{"formula": "reaction Mo((CH3)3CN)2(N(CH3)2)2(g) + NH3(g) → Mo(s) + 5 CH3NCH2(g) + 2 CH4(g)", "xc": "optB88-vdW//rev-vdW-DF2", "remark": "this method missed its lab check, putting depositions too far uphill", "electronic reaction energy ΔEr [eV]": 5.12, "reaction Gibbs energy at 200 °C with all gaseous species at partial pressures of 1 bar [eV]": 0.85, "reaction Gibbs energy at 300 °C with all gaseous species at partial pressures of 1 bar [eV]": 0.07, "reaction Gibbs energy at 400 °C with all gaseous species at partial pressures of 1 bar [eV]": -0.71}